{"formula": "CsCl-type ScAl (110) surface", "case": "21.3 Å slab", "xc": "RPBE", "remark": "doubtful: it includes the strain energy of another functional's geometry", "surface energy per unit area [J m-2]": 1.1}
{"formula": "Cd4S2SeTe (010) surface", "sg": "Cm", "case": "6.4 Å slab", "xc": "PET-OMat-S+D3(BJ) (machine-learned potential)", "surface energy per unit area [J m-2]": 0.4}
{"formula": "Cu2Al3 (0001) surface", "sg": "P-3m1", "case": "10.1 Å slab", "xc": "SevenNet-0 (machine-learned potential)", "surface energy per unit area [J m-2]": 0.9}
{"formula": "hcp La", "sg": "P63/mmc", "case": "(10-10) surface, 15.9 Å film", "xc": "DFT-r2SCAN", "remark": "doubtful: it includes the strain energy of another functional's geometry", "surface energy per unit area [J m-2]": 0.8}
{"formula": "L11 PtAg", "sg": "R-3m", "case": "(11-20) surface, 5.6 Å film", "xc": "DFT-PBE", "remark": "doubtful: it includes the strain energy of another functional's geometry", "surface energy per unit area [J m-2]": 1.7}
{"formula": "HfFeSi (010) surface", "sg": "Pnma", "case": "5.9 Å slab", "xc": "DFT-r2SCAN", "remark": "doubtful: it includes the strain energy of another functional's geometry", "surface energy per unit area [J m-2]": 2.8}
{"formula": "TiCu2 (001) surface", "sg": "Cmcm", "case": "8.7 Å slab", "xc": "DFT-PBEsol", "surface energy per unit area [J m-2]": 1.8}
{"formula": "W4Mo (0001) surface", "sg": "R-3m", "case": "13.6 Å slab", "xc": "MACE-MPA-0 (machine-learned potential)", "surface energy per unit area [J m-2]": 3.9}